DFT results

[r2SCAN] RaIr2P2 in P3221: bulk modulus = 130 GPa